Calculated properties

1. KMnInF6 (space group P-31c): r2SCAN + spin-orbit coupling orbital moments (spins along c, Mn) 0.002 μB, orbital moments (spins along [1 −1 0], Mn) 0.002 μB
2. Co2PdPt (space group Cmmm): r2SCAN + spin-orbit coupling orbital moments (spins along b, Pd) 0.023 μB, orbital moments (spins along b, Pt) 0.095 μB, orbital moments (spins along a, Co) 0.089 μB, orbital moments (spins along a, Pd) 0.031 μB, orbital moments (spins along a, Pt) 0.082 μB
3. Hf2Ni3Rh3 (space group Pmmm): r2SCAN + spin-orbit coupling orbital moments (spins along a, Hf) -0.007 μB
4. Zr4MnN2 (space group Cmcm): r2SCAN + spin-orbit coupling orbital moments (spins along c, Mn) 0.002 μB, orbital moments (spins along a, Mn) 0.004 μB
5. MnSn3Br8 (space group R-3m): r2SCAN + spin-orbit coupling orbital moments (spins along [−0.81 0.81 1], Mn) 0.014 μB, orbital moments (spins along [110], Mn) 0.014 μB
6. Sc2TaMn5B2 (space group P4/mbm): r2SCAN + spin-orbit coupling orbital moments (spins along c, Sc) 0.001 μB, orbital moments (spins along a, Sc) 0.002 μB
7. FeRhAu2 (space group P4mm): r2SCAN + spin-orbit coupling orbital moments (spins along c, Fe) 0.054 μB, orbital moments (spins along c, Rh) 0.053 μB, orbital moments (spins along a, Fe) 0.050 μB, orbital moments (spins along a, Rh) 0.046 μB
8. LaFeCuSi2 (space group I-4m2): r2SCAN + spin-orbit coupling orbital moments (spins along [110], Fe) 0.061 μB, orbital moments (spins along c, Fe) 0.060 μB
9. Mg2VSbO6 (space group R3): r2SCAN + spin-orbit coupling orbital moments (spins along [−0.10 −0.04 1], V) -0.027 μB, orbital moments (spins along [0.12 1 0], V) -0.035 μB
10. ZrMn2Ga5 (space group I4/mmm): r2SCAN + spin-orbit coupling orbital moments (spins along c, Zr) -0.005 μB, orbital moments (spins along c, Mn) 0.015 μB, orbital moments (spins along a, Zr) -0.005 μB, orbital moments (spins along a, Mn) 0.014 μB
11. Zr6FeSb2 (space group P-62m): r2SCAN + spin-orbit coupling orbital moments (spins along b, Fe) 0.046 μB
12. Tl2RuBrCl5 (space group Fmm2): r2SCAN + spin-orbit coupling orbital moments (spins along c, Ru) 0.127 μB, orbital moments (spins along b, Ru) 0.126 μB
13. Fe3Ru (space group Pmmn): r2SCAN + spin-orbit coupling orbital moments (spins along a, Ru) 0.007 μB
14. La2CoRuGe2 (space group P-4m2): r2SCAN + spin-orbit coupling orbital moments (spins along b, La) -0.004 μB, orbital moments (spins along b, Co) 0.023 μB, orbital moments (spins along c, La) 0.000 μB, orbital moments (spins along c, Co) 0.023 μB
15. ZrVSi (space group P4/nmm): r2SCAN + spin-orbit coupling orbital moments (spins along c, V) -0.010 μB, orbital moments (spins along a, V) -0.010 μB
16. Fe2CoRuP2 (space group Pmc21): r2SCAN + spin-orbit coupling orbital moments (spins along a, Co) 0.013 μB, orbital moments (spins along a, Ru) 0.004 μB, orbital moments (spins along c, Co) 0.013 μB, orbital moments (spins along c, Ru) 0.013 μB
17. CoNi2Ir3 (space group C2/m): r2SCAN + spin-orbit coupling orbital moments (spins along [−0.30 0 1], Co) 0.103 μB, orbital moments (spins along [−0.30 0 1], Ni) 0.062 μB, orbital moments (spins along [0.60 0 1], Co) 0.078 μB, orbital moments (spins along [0.60 0 1], Ni) 0.031 μB
18. CrNiRu3 (space group P21/m): r2SCAN + spin-orbit coupling orbital moments (spins along b, Ni) 0.016 μB, orbital moments (spins along [3 0 −2], Cr) 0.008 μB, orbital moments (spins along [3 0 −2], Ni) 0.022 μB
19. Ni5Rh5Pt2 (space group C2/m): r2SCAN + spin-orbit coupling orbital moments (spins along b, Pt) 0.080 μB, orbital moments (spins along [0.81 0 1], Pt) 0.091 μB
20. VNiRhZn (space group P4mm): r2SCAN + spin-orbit coupling orbital moments (spins along c, Ni) 0.036 μB, orbital moments (spins along a, V) 0.003 μB, orbital moments (spins along a, Rh) -0.002 μB
21. La2TiVS6 (space group P21/c): r2SCAN + spin-orbit coupling orbital moments (spins along [1 0 0.97], Ti) -0.006 μB, orbital moments (spins along [1 0 0.97], V) -0.027 μB, orbital moments (spins along [1 0 −0.02], Ti) 0.001 μB, orbital moments (spins along [1 0 −0.02], V) -0.025 μB
22. Sr2BiFeO6 (space group I4/m): r2SCAN + spin-orbit coupling orbital moments (spins along c, Fe) 0.014 μB
23. Rh2FeGa (space group P4/mmm): r2SCAN + spin-orbit coupling orbital moments (spins along c, Fe) 0.063 μB, orbital moments (spins along a, Fe) 0.051 μB
24. CrCo2Pt (space group P4/mmm): r2SCAN + spin-orbit coupling orbital moments (spins along a, Co) 0.070 μB